hybrid DFT (HSE06) run on low quartz (silicon dioxide), oxygen–carbon defect pair (O_i–C_Si), charge -1, spin 1/2, about C1 symmetry, nucleus: Si with 5 O at 1.64 to 1.84 Å, 1.64 Å from the atom with the most spin (remark: this charge is never the stable one; the isotropic part lacks core polarization) finished: isotropic hyperfine constant a(²⁹Si) = 47.2 MHz, axial component b of the ²⁹Si hyperfine tensor (A∥ = a + 2b) = -1.11 MHz
r²SCAN ΔSCF on r²SCAN+rVV10 geometries run on amorphous InGaZnO4 bearing 6.9 OH groups per square nanometer, surface O atom (bonded to H, Ga and Zn, and to Mo of the adsorbate; 0.3 Å below the adsorbate-free surface's top heavy atom) beside intact adsorbed MoO2Cl2, adsorbate coverage of 0.86 per nm² (remark: its lab check passed, but had no case like this; one small patch, and a learned potential made the glass; the surface is metastable, as it has a lower form; partly dissociated, with a bond stretched by over 18%; at best metastable, as a reacted form is lower; a bond of the surface opens) finished: O 1s XPS binding energy referred to the vacuum level of the surface before adsorption and calibrated to a single measured peak = 536.86 eV, O 1s binding energy shift relative to the substrate peak = 2.31 eV, initial-state contribution to the O 1s core-level shift relative to the substrate peak = 1.30 eV, O 1s core-level shift from the substrate line (final-state part only) = 1.01 eV
r²SCAN+rVV10 run on Pca2₁ HfO2, (111) growth plane, -2% biaxial strain finished: average effective coordination number of Hf = 6.8, average bond length l_av of Hf = 2.117 Å, average effective coordination number of O = 3.4, average bond length l_av of O = 2.116 Å
DD-r²SCAN run on Si (elemental silicon), substitutional nickel atom, total magnetic moment 1 μB for q = +1 and 0 μB for q = 0 (remark: the spin is unsure) finished: donor level (+/0) above E_v = 0.17 eV, donor level (+/0) below E_c = 0.98 eV; vs measured: Si (Fd-3m): defect level above the valence band = 0.14 eV (single crystal, for Ni, donor), defect level above the valence band = 0.17 eV (single crystal, for Ni, donor, substitutional, DLTS)
optB88-vdW//rev-vdW-DF2 run on the reaction MoO2Br2* + SiCl3* → MoO2Br* + SiBrCl3* on Si-terminated Mo3Si(110) (remark: the same calculation in rev-vdW-DF2 missed its lab check; the top lies below the separated reactants or products) finished: activation energy relative to the separately adsorbed reactants = 0.63 eV
scalar-relativistic MP2 run on isolated neutral H–Co diatomic system, lowest state found, referenced to the free atoms (remark: not checked against measurements) finished: pair interaction energy at an interatomic distance of 0.6 Å = 31.18 eV, pair interaction energy at an interatomic distance of 0.7 Å = 16.84 eV, pair interaction energy at an interatomic distance of 0.8 Å = 9.056 eV, pair interaction energy at an interatomic distance of 0.9 Å = 4.524 eV, pair interaction energy at an interatomic distance of 1 Å = 1.597 eV, pair interaction energy at an interatomic distance of 1.2 Å = -1.383 eV
rev-vdW-DF2 run on reaction W(cyclo[CCHCHCHCH])(Cp)* → W(Cp)* + cyclo[CCHCHCHCH]* on W(110) finished: W-C bond length in the transition state (breaking bond) = 3.32 Å, abs(ν_imag) at the TS, rigid slab = 64 cm-1, net QTAIM charge on the adsorbate in the transition state = -1.15 e, ZPE correction to E_a,fwd = -0.03 eV
PBE0-D3(BJ)//ωB97X-D3(BJ) run on gas-phase dissociative electron attachment e⁻ + n-C3F7OCH3 → CH3OCF2CFCF3⁻ + F, parent molecule: heptafluoropropyl methyl ether (remark: not checked against measurements) finished: thermochemical threshold at 0 K = 2.75 eV
DFT (r2SCAN) run on amorphous In-Ga mixed oxide with a molar In-to-Ga ratio of 1:1, In atom (bonded to 6 O; 3.39 Å from the defect) at interstitial H (charge -1; as a hydroxyl; nearest metals Ga at 2.4 Å, In at 2.6 Å, Ga at 2.9 Å, Ga at 3.0 Å and Ga at 3.1 Å) (remark: such values missed their lab check, which had only other elements; a learned potential made the glass; metals trap two of the electrons, and in HSE06 such forms are almost never as stable as charge +1; includes a lasting rearrangement of the glass) finished: ¹¹⁵In NQCC (C_Q) = -186 MHz, EFG tensor asymmetry = 0.47
PBEsol on HSE06 geometries run on beta-gallia, copper at the gallium position, charge -1, spin 1/2, on the Ga site with 6 O at a mean 2.00 Å, about C1 symmetry, nucleus: Cu with 6 O at 1.95 to 2.25 Å, part of the defect and with the most spin (remark: transition-metal guests' couplings missed their lab check; the orbital term is left out, and may be large) finished: axial hyperfine parameter b of copper-63 (A∥ = a_iso + 2b) = 240 MHz
DFT (r2SCAN) run on single N-for-O substitution in an amorphous oxide with cation composition In:Ga:Zn = 1:3:2, O site, d(O–Ga) = 1.82, 1.88 Å and d(O–Zn) = 1.94 Å in the pristine structure, E_F = E_CBM, chemical potentials from ½N2 and ½O2 (remark: a learned potential made the glass; not checked against measurements, and a related check on crystals missed; one site in one model) finished: E_form, charge state +1 = 5.71 eV, E_form, charge state -1 = 3.80 eV
DFT (r2SCAN) run on In2O3 with an amorphous structure, In atom (bonded to 6 O; 2.54 Å from the defect) at interstitial H (charge -1; as H on metal; nearest metals In at 1.8 Å, In at 2.3 Å, In at 2.5 Å, In at 2.5 Å and In at 3.2 Å) (remark: not checked against measurements; a learned potential made the glass; usually not the lowest form at this charge; without the cell's charged background, about 0.2 eV higher per unit of positive charge; with the core hole its sign may differ) finished: initial-state In 1s binding energy relative to the average for indium in the defect-free film = -0.35 eV, In 1s BE shift (initial state only, same atom, defective minus pristine) = 0.24 eV